When tetrakis(tert-butoxo)hafnium adsorbed on a full inhibitor layer of bis(dimethylamino)dimethylsilane (bound by SiMe2(NMe2)2 + H* → SiC4H12N* + C2H7N; 2.1 per nm²), less one molecule per cell, on a-SiO$_2$ with a surface OH coverage of 4.1 per nm² (1.45 nm² cell) is calculated with transition-state theory on optB88-vdW//r²SCAN+rVV10 (remark: not checked against measurements; crowded by its periodic images; one patch of a glass that a learned potential made; the reference layer relaxed to a lower form; the slab has a lower form; with estimated vibrations), the Arrhenius activation energy of molecular desorption at 250 °C is 1.42 eV, the log10 of the rate constant for non-dissociative desorption in s⁻¹ at 150 °C is 3.9, the log10 of the rate constant for non-dissociative desorption in s⁻¹ at 250 °C is 7.2 and the log10 of the rate constant for non-dissociative desorption in s⁻¹ at 350 °C is 9.3.